compound; space group; system; functional; remark; result
trigonal TiNbCrN3; #164; 0% unlike-species pairs, P-3m1 ordering; GGA-PBEsol; -; "electronic density of states near the Fermi level (within about 0.4 eV) 0.475 states/eV per atom; spin polarization near E_F 17.81 %; maximum atom-resolved spin moment 2.260 μ_B; ΔE relative to the P3m1 configuration 13.02 meV/atom"
TaWS4; -; two-dimensional crystal, under an in-plane biaxial strain of +3.6%; PET-OMat-S (machine-learned potential); without LO-TO splitting; highest phonon wavenumber at q = 0 (without LO–TO splitting) 391 1/cm
W4SeS7; Cm; -3% biaxial strain in the (100) plane; r2SCAN+D3(BJ); -; "first-shell Se bond distance (max.) 2.509 Å; strain along the (100) plane normal 1.204 %"
monoclinic NaLiB2O4; #5; -; MACE-MPA-0 (machine-learned potential); -; "Hill shear modulus 83.81 GPa; Young's modulus (Voigt–Reuss–Hill average) 211.9 GPa; maximum zone-centre phonon frequency ω_max of the modelled cell 1031 1/cm; total energy with respect to the I-4 configuration with 100% unlike-atom pairs -0.310 meV/atom"